Simulation summary

second transition state in the aqueous cleavage of the Ge-O bond of Ge(OH)3-OSiH3 (a cluster model of SiGe's oxide) by HCl, 3 further explicit waters, etchant at 1 mol/L, its parts already together, associative path; at this point: 2 H transfers / B3LYP-D4/C-PCM / distance between the central Ge and the leaving O: 1.966 Å / magnitude of the unstable-mode frequency: 572 1/cm
diamond cubic Si, antimony-sulfur pair (SbSi–SSi), charge +1, atom: Si with 1 S at 2.29 Å and 3 Si at 2.34 to 2.37 Å, 2.3 Å from the defect / r²SCAN ΔSCF (remark: such values missed their lab check; one k-point can split like atoms by about 0.3 eV; the frozen core may make Si's shifts 10 to 20% too large) / Si 2p binding energy shift with respect to the pristine bulk: 1.14 eV / initial-state component of the silicon 2p XPS chemical shift, referenced to the defect-free host: 1.16 eV / ΔE$_{B}$(Si 2p) due to final-state effects (vs. the pristine host): -0.02 eV
amorphous InGaZnO4 of low density (4.75 g/cm³), O atom (neighbours Zn at 1.95 Å (which has 4 O), Zn at 2.00 Å (4 O), Zn at 2.05 Å (4 O), In at 2.06 Å (6 O)), defect-free, quenched sample 3, 1 eV broadening, energy scale calibrated to ZnO's measured peak / r²SCAN with half a core hole (remark: such values missed their lab check; a learned potential made the glass) / location of the 5th of 5 maxima in the O K-edge absorption cross-section: 546.7 eV
4H-SiC (space group P63mc), Ti on C's site, 4H polytype, hexagonal (h) C site, charge +2, Ti relaxed off the site, like an interstitial beside a vacancy / HSE06 (partly with r²SCAN force constants) + T-matrix (remark: not checked against measurements; the defect's scattering is probably a little low; a weak resonance can come from the cell's size; from a small supercell, whose images affect the defect strongly) / phonon frequency at the scattering resonance: 4.9 THz
a-InZnO (In:Zn = 1:2), Zn atom (neighbours O at 1.92, 1.94, 2.06 and 2.09 Å; H at 1.94 Å; nearest metal Zn at 2.71 Å; 1.94 Å from the defect) at interstitial H (charge 0; as H on metal; nearest metals Zn at 1.8 Å, Zn at 1.8 Å, Zn at 1.9 Å, Zn at 2.8 Å and In at 3.2 Å) / HSE06 on r²SCAN geometries (remark: a learned potential made the glass; the isotropic part lacks core polarization; this form is never the stable one in HSE06) / Fermi contact term a$_{iso}$ for ⁶⁷Zn: -20.8 MHz / ⁶⁷Zn hyperfine principal value (smallest in magnitude): -14.2 MHz / principal value of A(⁶⁷Zn) with the second-largest magnitude: -23.1 MHz / zinc-67 principal hyperfine parameter A of largest magnitude: -25.2 MHz
amorphous In-Ga-Zn-O (In:Ga:Zn = 1:1:2), O atom (neighbours Zn at 1.95 Å (which has 3 O), Zn at 1.98 Å (3 O), In at 2.18 Å (6 O), In at 2.23 Å (5 O); 2.84 Å from the defect) at an O vacancy (charge +1; the missing O was bonded to 1 In, 1 Ga and 2 Zn; nearest metals Zn at 1.9 Å, Zn at 1.9 Å, In at 2.2 Å, Ga at 2.9 Å and Ga at 3.6 Å) / LAK on r²SCAN geometries (remark: not checked against measurements; a learned potential made the glass; it may ionize in a larger cell; this form is never the stable one in HSE06) / isotropic component of the ¹⁷O hyperfine tensor: -60.8 MHz / ¹⁷O hyperfine coupling A$_{xx}$ (smallest-magnitude principal value): -51.2 MHz / intermediate-magnitude principal value of the ¹⁷O hyperfine tensor: -51.4 MHz / ¹⁷O hyperfine principal value (largest in magnitude): -79.7 MHz
monoclinic HfO$_{2}$ (space group P2$_{1}$/c), cobalt interstitial (Co$_{i}$), charge +2, spin 1/2, about Ci symmetry, nucleus: Hf with 7 O at 2.02 to 2.27 Å, 4.69 Å from the atom with the most spin, mean of 2 alike / PBEsol on HSE06 geometries (remark: hardly checked against measurements for such a metal; the isotropic part lacks core polarization) / ¹⁷⁷Hf Fermi contact hyperfine interaction: 2.84 MHz / axial hyperfine constant b of hafnium-177 with A∥ = a + 2b: 0.72 MHz
gaseous WF4(OH)⁻, triplet, anion of: tetrafluoro(hydroxo)tungsten / PBE0-D3(BJ)//ωB97X-D3(BJ) (remark: the singlet is spin-contaminated, so the true gap may differ much; a ground state's spin is unsure) / relative electronic energy of the singlet (triplet = 0): 0.15 eV
the reaction Si(CH3)(N(C(CH3)(NCH3))(CH3))* → Me-amd* + SiCH3* on Ni(111), Me-amd: N,N'-dimethylacetamidinate / optB88-vdW//rev-vdW-DF2 (remark: the same calculation in rev-vdW-DF2 missed its lab check) / reaction barrier measured from the adsorbed reactant: 0.21 eV
bare ruthenium(0001), reaction AlEt3 → AlEt2* + Et* (AlEt3 = triethylaluminium) at a full inhibitor layer of (dimethylamino)trimethylsilane (bound by SiMe3(NMe2) → SiC5H14N* + ½ H2; 1.9 per nm²), cell footprint 1.57 nm² / r²SCAN+rVV10 (remark: not checked against measurements; the inhibitors move aside, over an unknown barrier; the top may be a constrained point on the way into the layer) / apparent activation energy relative to the separated reactants: -0.10 eV
SF$_{6}$/(2×1)-O/Mo(110) with half a monolayer of threefold-site O, coverage 0.89 per nm², reacted: split into SF3 (on O) and 3 × F (on Mo), 3 S-F bonds opened / vdW-DF2 (remark: not checked against measurements; other products may be lower) / reactive adsorption energy from the gas (negative if exothermic): -5.15 eV
gas-phase protolysis Ir(acac)(cod) + HI → Ir(cod)I + Hacac, Hacac: acetylacetone (enol), acac: acetylacetonate, cod: 1,5-cyclooctadiene / transition-state theory with Eckart tunneling on ωB97M-V//ωB97X-D3(BJ) (remark: this method missed its lab check on rates) / high-pressure-limit log₁₀(reaction efficiency per collision) at 100 °C: -7.6 / high-pressure-limit log₁₀(reaction efficiency per collision) at 200 °C: -6.9 / high-pressure-limit log₁₀(reaction efficiency per collision) at 300 °C: -6.4 / high-pressure-limit log₁₀(reaction efficiency per collision) at 400 °C: -6.1
gaseous BiCl, name: bismuth monochloride / binary-encounter-Bethe (BEB) theory on Hartree-Fock orbitals with an ωB97M-V threshold (remark: not checked against measurements) / 10 eV total electron ionisation (EI) cross-section: 0.643 Å² / 12 eV total electron ionisation (EI) cross-section: 1.30 Å² / 15 eV total electron ionisation (EI) cross-section: 2.86 Å² / 20 eV total electron ionisation (EI) cross-section: 4.94 Å² / 30 eV total electron ionisation (EI) cross-section: 7.23 Å² / 50 eV total electron ionisation (EI) cross-section: 8.50 Å²
Si–Ge bond oxidation in SiH$_{2}$(OH)-Ge(GeH$_{3}$)$_{3}$ (SiGe model cluster) by aqueous HO$_{2}$⁻, stepwise oxidative pathway, 1 M etchant, 3 added explicit waters / B3LYP-D4/C-PCM (remark: this method missed its lab check; ωB97M-V's barriers for Ge and SiGe are far above those from measured etch rates) / Gibbs free energy rise ΔG (25 °C, between the two barrier-defining points of ωB97M-V): 41.3 kJ/mol
an adatom of Se on free-standing monolayer 2H-MoS2 / r²SCAN+rVV10 (remark: not checked against measurements) / E$_{f}$(q = 0), referenced to bulk Se: 1.18 eV
the reaction CH3CH(C)CH3* → CH3C(C)CH3* + H* on Al/Ni-terminated NiAl(110) / harmonic transition-state theory on RPBE//rev-vdW-DF2 / 200 °C forward rate constant, log10(k/s⁻¹): 5.0 / 300 °C forward rate constant, log10(k/s⁻¹): 6.4 / 400 °C forward rate constant, log10(k/s⁻¹): 7.5 / log10 of the reverse rate coefficient in s⁻¹ per surface site at 300 °C, for unit coverages of the reacting species: 5.2
the gas-phase dissociation tBu-amd → CH3CNC(CH3)3 + NtBu, parent molecule: the neutral radical of the N,N'-di-tert-butylacetamidinato ligand / r²SCAN-D4//ωB97X-D3(BJ) (remark: not checked against measurements) / ΔE$_{diss}$(0 K): 3.00 eV
AlH(CH$_{3}$)Br adsorbed on the Al-terminated (110) surface of γ-TiAl / rev-vdW-DF2 (remark: some starts fell apart, so it may be short-lived) / d$_{min}$(Al_ads-Al_surf): 2.66 Å / d(Al_ads–Ti_surf), shortest: 2.81 Å / d(Br_ads–Al_surf), shortest: 2.54 Å / d(H_ads–Al_surf), shortest: 1.74 Å / Al–Br bond length in the adsorbate: 2.56 Å / Al–C bond length in the adsorbate: 1.98 Å
WS$_{2}$ (2H polytype, P63/mmc) containing 5.7×10²⁰ P atoms per cm³ on 1.56% of its S lattice sites, bulk layered phase, periodic dopants (q = 0), cell fixed to the undoped r2SCAN+rVV10 lattice / r²SCAN on r²SCAN+rVV10 geometries (remark: not checked against measurements) / Δ(E$_{VBM}$ − E$_{F}$) on switching on spin-orbit coupling for the pristine host in the rigid-band approximation (RBA) at the same p-type carrier density: -0.001 eV
CaBe2Ge2-type YIr$_{2}$Si$_{2}$, at the r2SCAN equilibrium geometry / r²SCAN+SOC / ⟨v$_{F}$⟩: 5.01 ×10⁵ m/s
dissociative ionization of gaseous CHF$_{2}$CHF to CHF$_{2}$⁺ + CHF + 2e⁻ by electron impact, parent molecule: 1,2,2-trifluoroethyl radical / ωB97M-V//ωB97X-D3(BJ) (remark: not checked against measurements) / thermodynamic energy threshold E$_{thr}$ at 0 K: 12.32 eV
wurtzite-type GaN with magnesium substituted on 25% and molybdenum on 8.33% of the cation sites, no applied stress, one SQS realization with cell contents Ga$_{32}$Mg$_{12}$Mo$_{4}$N$_{48}$ / r²SCAN (remark: not checked against measurements; the gap is narrow, which makes responses unsure) / longitudinal sound velocity v$_{33}$^D: 7.37 km/s
wurtzite GaN with Sc on 25% of the cation sites, (0001) film at +3% biaxial strain, one quasi-random Ga36Sc12N48 cell / HSE06 on r²SCAN+rVV10 geometries (remark: this method missed its lab check) / computed electronic band gap (counting any defect levels): 3.2 eV
initially bare a-Al$_{2}$O$_{3}$ with 5.4 HF adsorbed per nm², removal of one surface atom as H2O(g), simulation cell with a 1.11 nm² cross-section parallel to the surface / RPBE//r²SCAN+rVV10 (remark: not checked against measurements; a rebuilt layer, which a real surface needn't reach; an upper bound; one patch of a glass that a learned potential made; the slab may be too thin) / removal energy at the easiest site found, with any ligands taken from the surface: -0.02 eV